First-principles data

According to r²SCAN, delta-HfN has a density of 13.93 g/cm³ and a lattice constant a of 4.511 Å. When it is measured, the density is 13840 kg/m³ and a = 4.53 Å (cF8, powder, made by milling Hf in nitrogen).
According to PBEsol, Ge5SnN8 [I-4] has a density of 5.939 g/cm³, a mean distance to the nearest neighbour of 1.855 Å, a lattice constant a of 6.902 Å, a lattice constant c of 6.972 Å and a mean distance from the Sn site to its 4 nearest neighbours of 2.003 Å.
According to PBE, rock-salt SnSe has a density of 5.925 g/cm³, a mean distance to the nearest neighbour of 3.026 Å, a lattice constant a of 6.051 Å and a mean distance from the Sn site to its 6 nearest neighbours of 3.026 Å. As measured, it has a = 6.02 Å (cF8). As measured, SnSe (orthorhombic, Pnma) has a density of 6.18 g/cm³.
At the PBE level, wurtzite BAs [P63mc] shows a density of 5.103 g/cm³, a mean distance to the nearest neighbour of 2.080 Å, a lattice constant a of 3.389 Å, a lattice constant c of 5.609 Å and a mean distance from the As site to its 4 nearest neighbours of 2.085 Å. Experiment gives BAs (F-43m) a density of 5.22 g/cm³.
According to PBE+D3(BJ), NbSTe [P63mc] has a density of 6.308 g/cm³, a mean distance to the nearest neighbour of 2.574 Å, a lattice constant a of 3.462 Å, a lattice constant c of 12.81 Å and a mean distance from the Nb site to its 6 nearest neighbours of 2.631 Å.
According to r²SCAN, Y2HfSiO7 [Cm] has a density of 5.162 g/cm³, a mean distance to the nearest neighbour of 1.850 Å, a lattice constant a of 6.809 Å, a lattice constant b of 9.235 Å, a lattice constant c of 5.175 Å and a β of the conventional cell of 101.1 °.
According to r²SCAN, HfTa2C3 [P21/m] has a density of 13.85 g/cm³, a mean distance to the nearest neighbour of 2.248 Å, a lattice constant a of 5.537 Å, a lattice constant b of 3.194 Å, a lattice constant c of 7.814 Å and a β of the conventional cell of 90.04 °.
According to PBEsol, SnCd2Se2Te [Immm] has a density of 6.962 g/cm³, a mean distance to the nearest neighbour of 2.839 Å, a lattice constant a of 4.117 Å, a lattice constant b of 5.963 Å, a lattice constant c of 12.22 Å and a mean distance from the Cd site to its 6 nearest neighbours of 2.914 Å.